Calculations on a free-standing (010) film of 6 cation layers cut from monoclinic (P21/c) HfO2 (with 2 × (O replaced by 2 F) on each face per 26 Å² cell) with one-shot HSE06 on r2SCAN+rVV10 orbitals and geometries (remark: this method missed its lab check; the k-mesh can miss a band edge) yield an average bulk-referenced IP of the two surfaces of 9.82 eV.
Calculations on a free-standing (100) slab of tetragonal (P42/nmc) ZrO2 with 8 cation layers (indexed on a 3.6 × 3.6 × 5.2 Å cell, at -1.5% biaxial strain, bare) with one-shot HSE06 on r2SCAN+rVV10 orbitals and geometries (remark: not checked against measurements; the film left that phase as it relaxed, and what it became depends on the search; the k-mesh can miss a band edge) yield a mean IE of the two faces of 6.61 eV, an electron affinity referenced to the mean vacuum level of the two surfaces of 1.55 eV and a calculated E_gap (counting any surface states) of 5.06 eV.
With HSE06 on r2SCAN+rVV10 geometries, we obtain for a slab model of the orthorhombic Pca21 Hf0.5Zr0.5O2 (010) surface (free-standing, 2 cation layers) (polar axis c, Hf and Zr in alternate planes, in-plane lattice relaxed, with areas as cut, bare) (remark: not checked against measurements; the film left that phase as it relaxed, and what it became depends on the search; the k-mesh can miss a band edge) a mean IE of the two faces of 8.41 eV, an electron affinity referenced to the mean vacuum level of the two surfaces of 3.45 eV and a calculated E_gap (counting any surface states) of 4.96 eV.